DFT results

1. β-Si3N4, neutral V_Si: DFT-r2SCAN change in total supercell magnetisation on introducing a vacancy 0.00 μB
2. yttrium aluminum nitride (YAlN2) [Pnma], neutral V_N: DFT-r2SCAN change in total supercell magnetisation on introducing a vacancy 0.00 μB
3. CoAl2O4 [Fd-3m], neutral O vacancy: r2SCAN+U+rVV10 change in total supercell magnetisation on introducing a vacancy 0.00 μB
4. lanthanum hafnium nitride (LaHf6N9) [P-31m], neutral V_N: DFT-PBEsol change in total supercell magnetisation on introducing a vacancy 0.00 μB
5. K5LaBi4Te10 [C2/m], neutral Te vacancy: r2SCAN+rVV10 change in total supercell magnetisation on introducing a vacancy 0.00 μB
6. silver indium telluride (AgInTe2) [I-42d], neutral V_In: r2SCAN+rVV10 change in total supercell magnetisation on introducing a vacancy 0.00 μB
7. Ba2AgAsS [P63/mmc], neutral Ag vacancy: r2SCAN+rVV10 change in total supercell magnetisation on introducing a vacancy 0.00 μB
8. Ba4CaGe2Bi [I4/mcm], neutral Ca vacancy: DFT-r2SCAN change in total supercell magnetisation on introducing a vacancy -1.48 μB
9. Zn3GeTe5 [P1], neutral Ge vacancy: r2SCAN+rVV10 change in total supercell magnetisation on introducing a vacancy 0.00 μB
10. Sc6Al4N3 [C2/m], neutral Al vacancy: DFT-r2SCAN change in total supercell magnetisation on introducing a vacancy 0.00 μB
11. CaBiN [Pbcm], neutral N vacancy: r2SCAN+rVV10 change in total supercell magnetisation on introducing a vacancy 0.00 μB
12. Ag5Ga6O12 [P21/m], neutral O vacancy: DFT-r2SCAN change in total supercell magnetisation on introducing a vacancy 0.00 μB
13. CuNi14CoTh16N32 [I4], neutral N vacancy: DFT-r2SCAN change in total supercell magnetisation on introducing a vacancy 0.07 μB
14. BaLaMgAsO6 [P42/mmc], neutral V_O: DFT-r2SCAN change in total supercell magnetisation on introducing a vacancy 0.00 μB
15. niobium rhenium nitride (NbRe5N3) [P63mc], neutral V_N: DFT-r2SCAN change in total supercell magnetisation on introducing a vacancy 0.00 μB
16. lithium magnesium niobium oxide (Li3Mg2NbO6) [C2/m], neutral V_O: DFT-HSE06 change in total supercell magnetisation on introducing a vacancy 0.00 μB
17. β-Li3TaO4, neutral V_Ta: DFT-r2SCAN change in total supercell magnetisation on introducing a vacancy 1 μB
18. tungstenite (WS2) [P63/mmc], neutral V_S: DFT-r2SCAN change in total supercell magnetisation on introducing a vacancy 0.00 μB
19. MnScHf3N5 [R3m], neutral N vacancy: DFT-r2SCAN change in total supercell magnetisation on introducing a vacancy 1.34 μB
20. Ba10As2Se7 [P21/c], neutral Se vacancy: DFT-r2SCAN change in total supercell magnetisation on introducing a vacancy 0.03 μB
21. ScZr3N [Pm-3m], neutral N vacancy: DFT-r2SCAN change in total supercell magnetisation on introducing a vacancy 0.00 μB
22. Fe-microcline (KFeSi3O8), neutral V_O: r2SCAN+U change in total supercell magnetisation on introducing a vacancy 0.00 μB
23. K2BiNbO6 [Fm-3m], neutral O vacancy: DFT-r2SCAN change in total supercell magnetisation on introducing a vacancy 0.00 μB
24. Ca7MnHf6N14 [R-3], neutral N vacancy: DFT-r2SCAN change in total supercell magnetisation on introducing a vacancy 1 μB
25. Sc-Zr-Ag-Ga compound ScZrAgGa [F-43m], neutral V_Ga: DFT-r2SCAN change in total supercell magnetisation on introducing a vacancy 1.66 μB
26. Cu4NiAl3S8 [P-4], neutral Cu vacancy: DFT-r2SCAN change in total supercell magnetisation on introducing a vacancy 0.03 μB
27. ZnIn2Ga4SnN8 [P-4], neutral Ga vacancy: DFT-r2SCAN (remark: unsure) change in total supercell magnetisation on introducing a vacancy 0.00 μB
28. Na3BN2 [P21/c], neutral V_N: DFT-r2SCAN change in total supercell magnetisation on introducing a vacancy 0.00 μB
29. PbB2O4 [P21/c], neutral V_O: DFT-r2SCAN change in total supercell magnetisation on introducing a vacancy 0.00 μB
30. ScAsS [Cmce], neutral V_Sc: DFT-r2SCAN change in total supercell magnetisation on introducing a vacancy 0.00 μB
31. LiTlCuInS4 [I-4], neutral V_Cu: DFT-r2SCAN change in total supercell magnetisation on introducing a vacancy 0.00 μB
32. K2TiCl4 [C2/c], neutral Ti vacancy: r2SCAN+U change in total supercell magnetisation on introducing a vacancy 4 μB